Simulation summary

crystal & case & theory & remark & result \\
\hline
PhSH adsorbed on amorphous SiO2 with 4.1 Si-CH3 per nm² & coverage 0.69 × 10¹⁴ cm⁻², molecular state & rev-vdW-DF2//r2SCAN+rVV10 & not checked against measurements; one small patch, and a learned potential made the glass & adsorption energy, defined as E(adsorbate/surface) − E(surface) − E(free adsorbate) -0.71 eV \\
MoCp(CO)2(NO) adsorbed on Mo(111) & - & r2SCAN+rVV10//rev-vdW-DF2 & the same calculation in rev-vdW-DF2 missed its lab check & energy of adsorption (negative = exothermic) -6.23 eV; formation energy relative to Mo(s), CH$_4$(g), H$_2$O(g), NH$_3$(g) and H$_2$(g) 7.21 eV \\
atomic O adsorbed on fluorinated monoclinic HfO2(001), with 7.6 bridging F per nm² & adsorbate surface density 0.95 × 10¹⁸ m⁻² & rev-vdW-DF2//r2SCAN+rVV10 & not checked against measurements; one of several forms of this termination; the surface is metastable, as it has a lower form & adsorption energy, defined as E(adsorbate/surface) − E(surface) − E(free adsorbate) -2.26 eV; ΔE$_{ads}$ relative to ½ O$_2$(g) 0.82 eV \\
benzotriazole adsorbed on bare W(110) & coverage 0.88 × 10¹⁴ cm⁻², molecular state & rev-vdW-DF2 & the same calculation in r2SCAN+rVV10 missed its lab check & adsorption energy, defined as E(adsorbate/surface) − E(surface) − E(free adsorbate) -3.78 eV \\
atomic O adsorbed on β-Si3N4(0001) with 6.0 F and 6.0 NH per nm² & coverage 0.67 per nm² & ωB97M-V//r2SCAN+rVV10 & not checked against measurements; a bond of the surface opens & adsorption energy, defined as E(adsorbate/surface) − E(surface) − E(free adsorbate) -2.39 eV; ΔE$_{ads}$ relative to ½ O$_2$(g) 0.29 eV \\
H$_2$O adsorbate on Si(111) with a complete Si–F termination layer & coverage 0.87 × 10¹⁴ cm⁻², molecular state & CCSD(T)-corrected RPA+rSE//r2SCAN+rVV10 & not checked against measurements; an idealized termination & adsorption energy, defined as E(adsorbate/surface) − E(surface) − E(free adsorbate) -0.20 eV \\
adsorbed CF$_4$ on Ir(211) & - & r2SCAN+rVV10//rev-vdW-DF2 & the same calculation in rev-vdW-DF2 missed its lab check & energy of adsorption (negative = exothermic) -0.28 eV; formation energy relative to HF(g), CH$_4$(g) and H$_2$(g) 2.25 eV \\
C2H4 adsorbed on bare Rh(111) & coverage 1.01 per nm², intact & vdW-DF2 & the same calculation in r2SCAN+rVV10 missed its lab check & adsorption energy, defined as E(adsorbate/surface) − E(surface) − E(free adsorbate) -0.69 eV \\
CH$_3$F adsorbed on the Si-terminated NbSi$_2$(10$\bar{1}$2) surface & - & r2SCAN+rVV10//rev-vdW-DF2 & the same calculation in rev-vdW-DF2 missed its lab check & energy of adsorption (negative = exothermic) -0.29 eV; formation energy relative to CH$_4$(g), HF(g) and H$_2$(g) 0.91 eV \\
adsorbed PF$_3$ on Al/Ir-terminated IrAl(110) & - & RPBE//rev-vdW-DF2 & the same calculation in rev-vdW-DF2 missed its lab check & energy of adsorption (negative = exothermic) -1.43 eV; formation energy relative to HF(g), PH$_3$(g) and H$_2$(g) -2.44 eV \\
HCHO adsorbed on N/Ti-terminated TiN(100) & - & RPBE//rev-vdW-DF2 & the same calculation in rev-vdW-DF2 missed its lab check & energy of adsorption (negative = exothermic) -0.69 eV; formation energy relative to CH$_4$(g), H$_2$O(g) and H$_2$(g) 1.68 eV \\
NF$_3$ on H-precovered Ru(0001) at one monolayer, H in fcc hollows & coverage 0.99 × 10¹⁴ cm⁻², molecular state & vdW-DF2 & not checked against measurements & adsorption energy, defined as E(adsorbate/surface) − E(surface) − E(free adsorbate) -0.17 eV \\
SiH$_3$(OH)/Cu(111), clean surface & coverage 1.14 × 10¹⁴ cm⁻², molecular state & vdW-DF2 & the same calculation in r2SCAN+rVV10 missed its lab check; at best metastable, as a reacted form is lower in r2SCAN+rVV10 & adsorption energy, defined as E(adsorbate/surface) − E(surface) − E(free adsorbate) -0.26 eV \\
SnF$_4$ adsorbate on a hydroxylated α-Al$_2$O$_3$(0001) surface with a bridging OH coverage of 15.3 per nm² & coverage 0.73 × 10¹⁴ cm⁻², molecular state & r2SCAN+rVV10 & not checked against measurements; at best metastable, as a reacted form is lower in r2SCAN+rVV10; a bond of the surface opens & adsorption energy, defined as E(adsorbate/surface) − E(surface) − E(free adsorbate) -2.31 eV \\
surface-bound Al(CH$_3$CH(CH$_2$)CH$_3$)2(Me-amd) on Al$_3$Sc(111) terminated by both aluminum and scandium atoms & Me-amd: N,N'-dimethylacetamidinate & rev-vdW-DF2 & this method missed its lab check & energy of adsorption (negative = exothermic) -1.59 eV; formation energy relative to Al(s), CH$_4$(g), NH$_3$(g) and H$_2$(g) 6.85 eV \\
H$_2$O adsorbed on GaN(10$\bar{1}$0) with one NH$_2$ on each top Ga and one H on each top N & coverage 1.01 × 10¹⁴ cm⁻², molecular state & ωB97M-V//r2SCAN+rVV10 & not checked against measurements & adsorption energy, defined as E(adsorbate/surface) − E(surface) − E(free adsorbate) -0.49 eV \\
RuCp2 adsorbed on Ru/Si-terminated CsCl-type RuSi(110) & - & RPBE//rev-vdW-DF2 & the same calculation in rev-vdW-DF2 missed its lab check & energy of adsorption (negative = exothermic) 0.40 eV; formation energy E$_f$ with respect to solid ruthenium and gaseous CH$_4$ and H$_2$ 13.40 eV \\
SiH$_3$F adsorbed on the Si-terminated NiSi$_2$(111) surface & - & r2SCAN+rVV10//rev-vdW-DF2 & the same calculation in rev-vdW-DF2 missed its lab check & energy of adsorption (negative = exothermic) -0.25 eV; formation energy relative to HF(g), SiH$_4$(g) and H$_2$(g) -1.41 eV \\
TaCl5 adsorbed on bare Cu2O(111) & coverage 0.81 per nm², intact & HSE06-D3//r2SCAN+rVV10 & not checked against measurements; distant slab atoms move, so it may depend on the cell's size; the surface is metastable, as it has a lower form & adsorption energy, defined as E(adsorbate/surface) − E(surface) − E(free adsorbate) -3.93 eV \\
hydroxylated anatase TiO$_2$(001) (4.7 terminal OH per nm²) with adsorbed SOCl$_2$ & coverage 0.78 × 10¹⁴ cm⁻², molecular state & RPBE-D3//r2SCAN+rVV10 & not checked against measurements; the real surface's reconstruction is left out & adsorption energy, defined as E(adsorbate/surface) − E(surface) − E(free adsorbate) -0.45 eV \\
adsorbed HCOOH on θ-phase TaN(0001) with every next-layer N site taken by NH & coverage 1.12 × 10¹⁴ cm⁻², molecular state & rev-vdW-DF2 & not checked against measurements; an idealized termination & adsorption energy, defined as E(adsorbate/surface) − E(surface) − E(free adsorbate) -0.44 eV \\
SiI2 adsorbed on Si-terminated MnP-type RhSi(011) (axes b < a < c) & - & optB88-vdW//rev-vdW-DF2 & the same calculation in rev-vdW-DF2 missed its lab check; some starts fell apart, so it may be short-lived & energy of adsorption (negative = exothermic) -2.98 eV; formation energy relative to HI(g), SiH$_4$(g) and H$_2$(g) -3.10 eV \\
cyclo[CH$_2$CH$_2$CH$_2$CHCH] on the Si termination of PtSi(011) (axis setting b < a < c) & - & optB88-vdW//rev-vdW-DF2 & the same calculation in rev-vdW-DF2 missed its lab check & energy of adsorption (negative = exothermic) -1.85 eV; formation energy relative to CH$_4$(g) and H$_2$(g) 2.95 eV \\
H2S adsorbed on bare MgO(100) & coverage 0.71 per nm², intact & RPA+rSE@PBEsol//r2SCAN+rVV10 & at best metastable, as a reacted form is lower in r2SCAN+rVV10 & adsorption energy, defined as E(adsorbate/surface) − E(surface) − E(free adsorbate) -0.28 eV \\